N on C's site at the Lomer edge dislocation in C (Fd-3m) (Burgers vector 1/2⟨110⟩, line along ⟨110⟩, glide plane (001), core structure: 5/7 ring, one defect per 10.1 Å of line) was studied in HSE06 on r2SCAN geometries (remark: not checked against measurements; the crystal between the cell's cores is strongly sheared), where its thermodynamically stable defect charge state at the core, midgap Fermi level equals 0.00 e, its thermodynamically stable defect charge state in bulk, midgap Fermi level equals 1 e, its Fermi level above the bulk VBM at which the defect at the core changes between charge states +1 and 0 equals 1.68 eV, its Fermi level above the bulk VBM at which the defect at the core changes between charge states 0 and -1 equals 3.45 eV, its ε(+1/0) − E_VBM in the bulk equals 3.43 eV and its ε(0/-1) − E_VBM in the bulk equals 4.57 eV.

an extra Pt atom in hydrogenated amorphous silicon nitride (SiN:H) with 20% H (Fermi level at mid-gap) was studied in r2SCAN (remark: not checked against measurements; the glass is a bond-switching model), where its energetically favored charge state equals 0.00 e.

an extra Pd atom in amorphous HfO2 (Fermi level at mid-gap) was studied in HSE06 on r2SCAN geometries (remark: not checked against measurements; a learned potential made the glass), where its energetically favored charge state equals 0.00 e.

an extra Ta atom in OSG (SiCOH) in which one quarter of the bridges are CH2 (Fermi energy at midgap) was studied in r2SCAN+rVV10 on r2SCAN geometries (remark: not checked against measurements; the glass is a bond-switching model; no lower charge was tried), where its energetically favored charge state equals 0.00 e.